{"compound": "NaPd3Si2", "space_group": "Imm2", "system": "neutral Na vacancy (site 1 of 2), 36-atom cell, from the pure elements", "method": "DFT-PBEsol", "formation energy E_f [eV]": 1.73}